Calculated properties

With r2SCAN+rVV10, we obtain for Cl8 K2 U1 (space group C2/m) a volume of 29.7 Å³/atom. Calculations on Sc4Ge2N (space group I4/mmm) with r²SCAN yield an interband ε2 (3 eV) of 9.6 and an interband ε2 (5 eV) of 8.5. Calculations on Co6 Cu1 Ti5 (space group Immm) with r²SCAN yield a site moments (Cu) of -0.15 μB. With r²SCAN, we obtain for Cs3 F6 Ho1 (space group C2/m) an electron mass (at 4° from the normal to the bc plane) of 0.46 m_e, an electron mass (along b) of 0.49 m_e and an electron mass (at 4° from c) of 0.56 m_e. With r²SCAN, we obtain for La3ScIr8 (space group R3m) a states at Fermi level with spin-orbit coupling of 0.62 per eV per atom and a cohesive energy with spin-orbit coupling of 6.31 eV/atom. With r²SCAN, we obtain for Y3Pt4Si2 (space group C2/m) an electrons per atom (filled shells, Y 4d) of 2.0, a band centre from the Fermi level (filled shells, Y 4d) of -2.98 eV, an electrons per atom (filled shells, Pt 5d) of 9.0, a band centre from the Fermi level (filled shells, Pt 5d) of -3.74 eV, an electrons per atom (filled shells, Si 3p) of 2.9 and a band centre from the Fermi level (filled shells, Si 3p) of -3.74 eV. With r²SCAN, we obtain for As1 Ba1 Li2 P1 Sr1 (space group P3m1) a field gradient Vzz (P) of 0.58 ×10²¹ V/m² and a field gradient's asymmetry (P) of 0.00. With HSE06, we obtain for Cs5AmO6 (space group C2/m) a theoretical least direct gap of 1.98 eV. With r2SCAN+SOC, we obtain for Cu3MnS4 (space group P-43m) a magnetic anisotropy constant of 0.040 MJ/m³ and a magnetic anisotropy energy of 0.039 meV per magnetic atom. Calculations on Ba1 Nb10 O19 Si1 (space group P6_3) with r²SCAN yield a net magnetic moment of 0.00 μB/atom. With r²SCAN, we obtain for B6 Ca1 O10 (space group P2_1/c) a theoretical least direct gap of 6.48 eV. With r²SCAN, we obtain for Fe1 Ir1 Ru1 Si1 (space group F-43m) a theoretical band gap of 0.00 eV.